- LiC12, nanosheet: LDA work function Φ 3.65 eV
- BiNbSe4, nanosheet, uniaxial ΔL/L0 = -0.75% along the in-plane direction orthogonal to a shortest lattice vector: LDA work function Φ 5.74 eV
- MoReS4, nanosheet: r²SCAN+SOC work function Φ 4.58 eV
- ordered SnTe0.5S0.5Se, nanosheet: HSEsol (remark: doubtful) work function Φ 5.47 eV
- TaSe2, nanosheet: WC work function Φ 4.78 eV
- TaSnS2Se2, nanosheet: rSCAN (remark: doubtful) work function Φ 5.35 eV
- VSeTe, nanosheet: LDA (remark: doubtful) work function Φ 5.48 eV
- NbWS2Se2, nanosheet: LDA (remark: doubtful) work function Φ 5.64 eV
- Ga2PBr, sheet: rSCAN (remark: doubtful) work function Φ 5.52 eV
- HfTaSe4, nanosheet: PBE work function Φ 4.86 eV
- CuNiBr4, sheet: WC work function Φ 5.89 eV
- CrNbSe4, sheet: PW91 work function Φ 5.33 eV
- VPtSe4, nanosheet, keeping the ZrPtSe4 lattice: PBEsol work function Φ 5.38 eV
- FeBi2Se4, nanosheet, under an in-plane biaxial strain of +3%: MS2 work function Φ 5.19 eV
- ZrSeTe, nanosheet: r2SCAN work function Φ 4.91 eV
- CdFeBr4, nanosheet: PBE work function Φ 5.26 eV